First-principles data

rev-vdW-DF2 run on Te adatom defect in free-standing monolayer MoTe₂ (2H phase) (remark: not checked against measurements) finished: binding energy of the free neutral atom to the sheet (positive if bound) = 1.48 eV
rev-vdW-DF2 run on Ti adsorbed on a freestanding phosphorene monolayer (remark: the same atoms are lower as another defect; not checked against measurements) finished: binding energy of the free neutral atom to the sheet (positive if bound) = 3.73 eV
r2SCAN+rVV10 run on Te adatom defect in free-standing monolayer MoS₂ (2H phase) (remark: not checked against measurements) finished: binding energy of the free neutral atom to the sheet (positive if bound) = 1.04 eV
rev-vdW-DF2 run on Li interstitial inside the layer of free-standing monolayer 2H-WSe₂ (remark: the same atoms are lower as another defect; not checked against measurements) finished: binding energy of the free neutral atom to the sheet (positive if bound) = -1.96 eV
r2SCAN+rVV10 run on an adatom of Al on free-standing monolayer h-BN (remark: not checked against measurements) finished: binding energy of the free neutral atom to the sheet (positive if bound) = 0.30 eV
DFT-HSE06 run on Au-adatom defect on free-standing monolayer SnS in the puckered phase (remark: not checked against measurements) finished: binding energy of the free neutral atom to the sheet (positive if bound) = 1.25 eV
rev-vdW-DF2 run on C adatom defect in free-standing monolayer WS₂ (2H phase) (remark: the same atoms are lower as another defect; not checked against measurements) finished: binding energy of the free neutral atom to the sheet (positive if bound) = 1.85 eV
r2SCAN+rVV10 run on an adatom of Ti on free-standing monolayer antimonene (buckled honeycomb) (remark: not checked against measurements) finished: binding energy of the free neutral atom to the sheet (positive if bound) = 3.29 eV
DFT-HSE06 run on an adatom of Au on free-standing monolayer SnO (remark: not checked against measurements) finished: binding energy of the free neutral atom to the sheet (positive if bound) = 1.32 eV
DFT-HSE06 run on H_ad on free-standing ML MoSi₂N₄ (remark: depends on the cell's size; not checked against measurements) finished: binding energy of the free neutral atom to the sheet (positive if bound) = 0.44 eV
DFT-HSE06 run on free-standing single layer of 1T-PtS₂ with one adsorbed oxygen atom (remark: not checked against measurements) finished: binding energy of the free neutral atom to the sheet (positive if bound) = 3.45 eV
rev-vdW-DF2 run on intralayer Se interstitial in free-standing monolayer Janus 2H-MoSSe (remark: the same atoms are lower as another defect; not checked against measurements) finished: binding energy of the free neutral atom to the sheet (positive if bound) = -3.13 eV
rev-vdW-DF2 run on Ti-adatom defect on free-standing monolayer GeS in the puckered phase (remark: the same atoms are lower as another defect; not checked against measurements) finished: binding energy of the free neutral atom to the sheet (positive if bound) = 3.36 eV
r2SCAN+rVV10 run on an adatom of S on free-standing monolayer 1T-HfS2 (remark: not checked against measurements) finished: binding energy of the free neutral atom to the sheet (positive if bound) = 2.10 eV
DFT-HSE06 run on an adatom of Al on free-standing monolayer 1T-SnSe2 (remark: depends on the cell's size; not checked against measurements) finished: binding energy of the free neutral atom to the sheet (positive if bound) = 3.94 eV
r2SCAN+rVV10 run on intralayer W interstitial in free-standing monolayer Janus 2H-WSSe (remark: the same atoms are lower as another defect; not checked against measurements) finished: binding energy of the free neutral atom to the sheet (positive if bound) = 2.40 eV
rev-vdW-DF2 run on interstitial Si inside the layer in free-standing monolayer 2H-MoSe2 (remark: the same atoms are lower as another defect; not checked against measurements) finished: binding energy of the free neutral atom to the sheet (positive if bound) = 1.41 eV
r2SCAN+rVV10 run on free-standing single layer of 1T-SnS₂ with one adsorbed chlorine atom (remark: not checked against measurements) finished: binding energy of the free neutral atom to the sheet (positive if bound) = 0.76 eV
r2SCAN+rVV10 run on lone H adatom on free-standing Cairo-pentagonal monolayer PdS₂ (remark: not checked against measurements) finished: binding energy of the free neutral atom to the sheet (positive if bound) = 1.40 eV
rev-vdW-DF2 run on interstitial of S within the atomic layer of free-standing single-layer GaS (remark: its spin or shape changed in this method; not checked against measurements) finished: binding energy of the free neutral atom to the sheet (positive if bound) = 2.86 eV
DFT-HSE06 run on interstitial In inside the layer in free-standing monolayer InSe (remark: the same atoms are lower as another defect; not checked against measurements) finished: binding energy of the free neutral atom to the sheet (positive if bound) = -0.44 eV
rev-vdW-DF2 run on Hf interstitial impurity inside a free-standing octahedral (1T) HfSe₂ monolayer (remark: depends on the cell's size; the same atoms are lower as another defect; not checked against measurements) finished: binding energy of the free neutral atom to the sheet (positive if bound) = 4.84 eV
DFT-HSE06 run on F_ad on free-standing ML GaSe (remark: the same atoms are lower as another defect; not checked against measurements) finished: binding energy of the free neutral atom to the sheet (positive if bound) = 2.20 eV
r2SCAN+rVV10 run on an adatom of Bi on free-standing monolayer 1T-ZrSe2 (remark: not checked against measurements) finished: binding energy of the free neutral atom to the sheet (positive if bound) = 0.72 eV